DFT results

| formula | system | method | remark | result |
|---|---|---|---|---|
| amorphous indium zinc oxide with an atomic In:Zn ratio of 1:2 | O atom (bonded to 4 Zn; 3.11 Å from the defect) at interstitial H (charge -1; as H on metal; nearest metals Zn at 1.8 Å, In at 2.0 Å, Zn at 2.8 Å, Zn at 3.0 Å and In at 3.0 Å) | r2SCAN | not checked against measurements; a learned potential made the glass; usually not the lowest form at this charge; without the cell's charged background, about 0.2 eV higher per unit of positive charge; with the core hole its sign may differ | initial-state chemical shift of the O 1s binding energy from its mean in the defect-free film -0.20 eV; O 1s BE shift (initial state only, same atom, defective minus pristine) -0.02 eV |
| amorphous gallium zinc oxide with an atomic Ga:Zn ratio of 2:1 | Ga atom (neighbours O at 1.84, 1.85 and 1.91 Å; H at 1.57 Å; nearest metal Zn at 2.96 Å; 1.57 Å from the defect) at interstitial H (charge -1; as H on metal; nearest metals Ga at 1.6 Å, Ga at 2.7 Å, Zn at 2.8 Å, Zn at 3.0 Å and Ga at 3.0 Å) | HSE06 ΔSCF on r2SCAN geometries | not checked against measurements; a learned potential made the glass; usually not the lowest form at this charge; includes a lasting rearrangement of the glass; without the cell's charged background, about 0.2 eV higher per unit of positive charge | XPS chemical shift ΔE_b of the Ga 2p level relative to its mean in the defect-free film -0.48 eV |